Simulation summary

crystal	system	method	remark	E<sub>ads</sub> (negative if bound) [eV]	adsorption energy penalty vs. the clean surface (positive = weaker binding) [eV]
CH<sub>3</sub> adsorbed on the Ru(0001) surface precovered with 9.8 × 10^14 CO/cm²	1.02 nm² surface supercell	rev-vdW-DF2	this method missed its lab check on clean surfaces	-2.10	0.39